First-principles data

| crystal | space group | system | method | remark | result |
|---|---|---|---|---|---|
| Mo(NH3)Br2* → MoBr2* + NH3* on the Mo/N-terminated β-Mo2N(001) surface | - | - | harmonic transition-state theory on rev-vdW-DF2 | this method missed its lab check on barriers; the program warned about an electronic state | log10 of the backward rate constant in s⁻¹ (300 °C, per site at unit coverages) 5.6 |
| wurtzite AlN | P63mc | La on Al's site, neutral, 1e20 defects/cm³ | r2SCAN + T-matrix and Boltzmann transport | this method missed its lab check | mean phonon-defect scattering rate (2 THz) 18 ns⁻¹; mean phonon-defect scattering rate (3 THz) 730 ns⁻¹; mean phonon-defect scattering rate (4 THz) 110 ns⁻¹; mean phonon-defect scattering rate (6 THz) 87 ns⁻¹; mean phonon-defect scattering rate (8 THz) 120 ns⁻¹; mean phonon-defect scattering rate (12 THz) 110 ns⁻¹ |
| aminated monoclinic HfO2(001), with 3.8 bridging NH2 and 3.8 bridging OH per nm² | - | band of the antisymmetric Hf-O stretch of OH bonded to two Hf (mixed with the skeletal bend at Hf bonded to N and six O; 4 modes per cell), lateral cell size 1.1 nm² | r2SCAN+rVV10 | not checked against measurements; less sure, as it couples to atoms that were held | infrared intensity (per cell, field normal to the surface) 4.2 km/mol |
| the gas-phase dissociative ionization e⁻ + GaH2(PH3) → GaH(PH3)⁺ + H + 2 e⁻ | - | - | CCSD(T)//ωB97X-D3(BJ) | not checked against measurements | thermochemical threshold energy at 0 K 9.28 eV |
| reactant complex of the gas-phase abstraction Al(CH3CH(CH3)O)(CH3)2 + CH3 → Al(CH3CH(CH2)O)(CH3)2 + CH4 | - | doublet state | ωB97X-D3(BJ) | - | entropy at 298 K and 1 bar relative to the separated reactants -132.9 J/(mol K); Al-C distance (additional bond between the two reactants) 2.47 Å; Al-C Mayer bond order (additional bond between the two reactants) 0.37; total Hirshfeld charge on the first reactant's atoms -0.16 e; net spin population on the first reactant's atoms 0.19 |
| Hf0.5Zr0.5O2 (Pca2₁) doped with Ti at 6.25% of the cation sublattice | - | film orientation (111), +2% biaxial strain, Hf15Zr15Ti2O64 simulation cell, one quasi-random structure | r2SCAN+rVV10 | - | density 7.876 g/cm³; effective polar phonon frequency 277 cm-1 |
| Si dangling orbital (•Si≡Ge2O) in the near-interface region of HfO2/SiO2 on (001)-oriented Si0.75Ge0.25 strained to the Si lattice | - | 0.4 Å into the Si0.75Ge0.25 from interface 4, the lower (001) face of Si0.75Ge0.25 against SiO2, total charge 0, reaction: Si-H → H in one of that atom's back bonds | HSE06 | one path at one site in one model; this method missed its lab check | forward barrier 1.98 eV; reverse barrier 0.14 eV; reaction energy (final less initial state) 1.83 eV |
| InGaZnO4 (space group R3m) doped with 3.1×10²¹ cm⁻³ Y on 25% of the Zn sites | - | non-SOC calculation, crystal with distinct Ga and Zn layers, ordered array of charge-neutral dopants, undoped lattice constants from r2SCAN | HSE06 on r2SCAN geometries | this method missed its lab check | optical effective mass along c (undoped host with as many electrons in rigid bands) 1.05 m_e; optical effective mass perpendicular to c (undoped host with as many electrons in rigid bands) 0.532 m_e |
| the aqueous cleavage of the Si-O bond of Si(NH2)2(OH)-OSiH3 (a cluster model of silicon oxynitride) by water (helped by H3PO4) | - | 3 further explicit waters, etchant at 1 mol/L, associative path | ωB97M-V/SMD//B3LYP-D4 | this method missed its lab check | electronic energy of the reactant complex relative to the separated reactants -73.2 kJ/mol; electronic energy of the first intermediate relative to the separated reactants (adduct) -116.0 kJ/mol; electronic energy of the second transition state relative to the separated reactants (H transfer) -95.1 kJ/mol; electronic energy of the second intermediate relative to the separated reactants (adduct) -142.1 kJ/mol; electronic energy of the third transition state relative to the separated reactants (Si-O forms) -109.0 kJ/mol; electronic energy of the third intermediate relative to the separated reactants (adduct) -143.0 kJ/mol |
| polar orthorhombic (Pca21) Hf0.75Zr0.25O2 with uncompensated vacancies on 1.56% of the O sites | - | stress-free, one quasi-random Hf24Zr8O63 cell, uniform polarization reversal with the polar and spacer layers swapping roles | r2SCAN+rVV10 | another path to the same state is lower | volume per cation site (at the transition state) 35.37 Å³; computed band gap (at the transition state) 1.75 eV |
| substitutional defect Bi_Se in an unsupported 2H-MoSe2 sheet one monolayer thick | - | - | r2SCAN+rVV10 | not checked against measurements | formation energy when neutral (from solid Bi and solid Se) 2.30 eV |
| amorphous In-Zn-O with In:Zn = 1:2 | - | O atom (bonded to 3 In and 1 Zn; 3.09 Å from the defect) at an O vacancy holding one H (charge -1; as H on metal; the missing O was bonded to 2 In and 2 Zn; nearest metals Zn at 1.9 Å, Zn at 2.0 Å, In at 2.2 Å, In at 2.4 Å and Zn at 3.3 Å) | r2SCAN | such values missed their lab check; a learned potential made the glass; it may ionize in a larger cell; metals trap two of the electrons, and in HSE06 such forms are almost never as stable as charge +1; the sign means little, as η is near 1 | quadrupole coupling C_Q of ¹⁷O -1.88 MHz; field-gradient asymmetry η 0.92 |